First-principles data

formula & space group & theory & unit-cell edge length a [Å] & length of lattice vector b [Å] & lattice parameter c [Å] & density ρ [g/cm3] & avg. NN distance r$_{NN}$ [Å] & conventional-cell β [deg] \\
\hline
Sc$_{5}$Nb$_{2}$O$_{12}$ & C2/m & r²SCAN & 11.64 & 5.620 & 7.037 & 4.553 & 2.045 & 107.3 \\